{"compound": "the reaction CCHCH2CHCCHCH2CO* → CCHCH2CHCCCH2CO* + H* on Ir(111)", "method": "harmonic transition-state theory on optB88-vdW//rev-vdW-DF2", "remark": "the same calculation in rev-vdW-DF2 missed its lab check on barriers", "log10 of the forward rate constant in s⁻¹ (200 °C)": 7.4, "log10 of the forward rate constant in s⁻¹ (300 °C)": 8.5, "log10 of the forward rate constant in s⁻¹ (400 °C)": 9.3, "log10 of the backward rate constant in s⁻¹ (300 °C, per site at unit coverages)": 6.4}
{"compound": "GaN", "system": "Y substitutional on Ga neighboring a Ga monovacancy (Y_Ga–V_Ga), in the lowest-energy configuration along its migration path", "method": "HSE06", "remark": "a rival form or path lies close; not checked against measurements", "lowest principal value of the elastic dipole (positive if it expands the crystal) (charge -3, Fermi level at the valence band top) [eV]": 1.9, "middle principal value of the elastic dipole (positive if it expands the crystal) (charge -3, Fermi level at the valence band top) [eV]": 21.2, "highest principal value of the elastic dipole (positive if it expands the crystal) (charge -3, Fermi level at the valence band top) [eV]": 22.9}
{"compound": "gas-phase ion-pair formation e⁻ + SiF(NMe2) → SiF⁺ + NMe2⁻ + e⁻", "method": "PBE0-D3(BJ)//ωB97X-D3(BJ)", "remark": "not checked against measurements", "thermochemical threshold energy at 0 K [eV]": 11.16}
{"compound": "bare Mo(110) slab", "system": "HfCl4 adsorbed on a full inhibitor layer of 3-hexyne (bound by hexyne → C6H9* + ½ H2; 3.3 per nm²), less one molecule per cell,, at a gas pressure of 10 Pa, in a 1.54 nm² simulation cell", "method": "transition-state theory on optB88-vdW//r²SCAN+rVV10", "remark": "not checked against measurements; it binds more strongly between the inhibitors; with estimated vibrations", "log10 of the equilibrium fractional coverage by the intact molecule, ignoring reactions (250 °C)": -7.2}
{"compound": "initially bare Si0.5Ge0.5(100), with buckled dimers (p(2×2)), after adsorbing 16.3 F per nm²", "system": "removal of one surface atom as GeF4(g), cell area 1.23 nm²", "method": "rev-vdW-DF2//r²SCAN+rVV10", "remark": "not checked against measurements; a rebuilt layer, which a real surface needn't reach; an upper bound; one random arrangement of the alloy", "removal energy (at the easiest site found, with any ligands taken from the surface) [eV]": 4.39}
{"compound": "CCHCH2CCCH2CH2CHO* + O* → CCHCH2CCCH2CH2CO* + OH* step on the (0001) surface of Ru", "method": "RPBE//rev-vdW-DF2", "remark": "not checked against measurements", "reaction energy (each species adsorbed separately) [eV]": 0.08}
{"compound": "Si(111), with one H on each top Si atom", "system": "etch step Cl2(g) → Cl (on a further Si) + Cl (on a further Si), with the surface's Si-Si and Si-Si and Si-H parted (the first reaction of Cl2 near the Si-Si back bond of (*Si)2SiCl2; once the site has reacted with 1 HCl), 1.15 nm² cell", "method": "rev-vdW-DF2//r²SCAN+rVV10", "remark": "not checked against measurements", "adsorption energy before reaction (negative if bound) [eV]": -0.26, "reaction energy (from the separated reactants to the product) [eV]": -0.96}
{"compound": "ion-pair process e⁻ + W(C2H4)(CO)4 → [W(C2H4)(CO)3]⁻ + [CO]⁺ + e⁻ (gas phase)", "method": "r²SCAN-D4//ωB97X-D3(BJ)", "remark": "not checked against measurements", "thermochemical threshold energy at 0 K [eV]": 13.88}
{"compound": "amorphous In-Ga-Zn oxide (In:Ga:Zn = 5:1:3)", "system": "In atom (neighbours O at 2.10, 2.12, 2.13, 2.13 and 2.17 Å; nearest metal Zn at 2.94 Å; 2.32 Å from the defect) at an O vacancy (charge +2; the missing O was bonded to 2 In, 1 Ga and 1 Zn; nearest metals In at 2.3 Å, In at 2.3 Å, Zn at 2.5 Å, Ga at 2.9 Å and In at 3.3 Å)", "method": "HSE06 ΔSCF on r²SCAN geometries", "remark": "not checked against measurements; a learned potential made the glass; the structure isn't a minimum in HSE06; includes a lasting rearrangement of the glass; without the cell's charged background, about 0.2 eV higher per unit of positive charge", "core-level In 3d binding-energy shift (relative to its element's mean in the defect-free film) [eV]": 0.36}
{"compound": "bare NiAl(110)", "system": "O atom (bonded to 2 Al and Ni of the surface) of adsorbed atomic O, coverage 1.08 per nm²", "method": "RPBE ΔSCF on r²SCAN+rVV10 geometries", "remark": "its lab check passed, but had no case like this", "core-level O 1s binding energy (from the Fermi level, calibrated to one measured line) [eV]": 529.74}
{"compound": "reaction PdOF(g) + e⁻ → PdO(g) + F⁻(g)", "method": "CCSD(T)//ωB97X-D3(BJ)", "remark": "not checked against measurements", "thermochemical threshold energy at 0 K [eV]": 0.57}
{"compound": "C6H6 overlayer on C54 TiSi2(131) (mixed Si/Ti termination, a < b < c)", "system": "A = 1.84 nm²", "method": "r²SCAN+rVV10//rev-vdW-DF2", "remark": "not checked against measurements", "mean adsorption energy per adsorbate (negative if bound) (0.5 per nm²) [eV]": -1.48, "mean adsorption energy per adsorbate (negative if bound) (1.1 per nm²) [eV]": -1.45, "mean adsorption energy per adsorbate (negative if bound) (1.6 per nm²) [eV]": -1.25, "mean adsorption energy per adsorbate (negative if bound) (2.2 per nm²) [eV]": -1.12, "mean adsorption energy per adsorbate (negative if bound) (2.7 per nm²) [eV]": -1.04}
{"compound": "reaction MgCl(OH)(g) → Mg(OH)(g) + Cl(g)", "method": "CCSD(T)//ωB97X-D3(BJ)", "remark": "not checked against measurements", "bond dissociation energy at 0 K [eV]": 4.80}
{"compound": "reaction [Hf(C2H3O2)(OH)3(H2O)3] + C2H4O2 ⇌ [Hf(C2H3O2)2(OH)2(H2O)2] + 2 H2O in aqueous solution", "system": "ligand, in any protonation state: acetate", "method": "ωB97M-V/SMD//B3LYP-D4 with 12 explicit outer waters", "remark": "not checked against measurements, and ωB97M-V/SMD's mean absolute error on binding constants is 1.8 log units", "log10 of the equilibrium constant at 25 °C": 3.5, "standard Gibbs energy of reaction at 25 °C [kJ/mol]": -20.2}
{"compound": "CaF2", "space_group": "#225", "system": "fluorite structure, (001)[110] shear, other stress components relaxed", "method": "RPBE", "remark": "past the first instability in r2SCAN", "true shear stress (at 19.6% shear strain) [GPa]": 2.96, "true shear stress (at 21% shear strain) [GPa]": 2.95, "true shear stress (at 22.8% shear strain) [GPa]": 2.88, "true shear stress (at 24.5% shear strain) [GPa]": 2.76}
{"compound": "AlMe2Cl adsorbed on α-cristobalite SiO2(101) with 4.9 NH2 per nm²", "system": "coverage 0.61 per nm², intact", "method": "rev-vdW-DF2//r²SCAN+rVV10", "remark": "not checked against measurements; the surface is metastable, as it has a lower form", "adsorption energy (against half a free [AlMe2Cl]2 molecule) [eV]": -0.98}